Computed values

Within DFT-HSE06, Cu_i–Zn_Si in Si (charge 0, spin 1/2, about Cs symmetry, nucleus: Cu with 1 Zn at 2.32 Å and 7 Si at 2.52 to 2.89 Å, part of the defect, 2.53 Å from the atom with the most spin) (remark: transition-metal guests' couplings missed their lab check; the orbital term is left out, and may be large) is found to have a dipolar ⁶³Cu hyperfine coupling A_dip (A∥ = A_iso + 2A_dip) of -23.7 MHz. N_O–N_O in ZnO (lowest-energy configuration for each charge state) was studied in DD-r2SCAN (remark: not checked against measurements), where its relaxation volume (charge state +2, electron reservoir at the VBM) equals 12.8 Å3, its trace of the relaxation volume tensor for q = +2, EF at the CBM equals 17.7 Å3, its change in formation energy per unit tensile biaxial strain in the (001) plane for charge state +2 with the Fermi level at the valence band maximum equals -151 meV/%, its strain derivative of the defect formation energy for uniaxial stress along [100] (tensile strain positive), charge state +2, EF at the VBM, minimum over defect orientations equals -43 meV/% and its max. dE_f/dε over orientations (uniaxial stress ∥ [100], tensile ε > 0, q = +2, EF = E_VBM) equals -40 meV/%.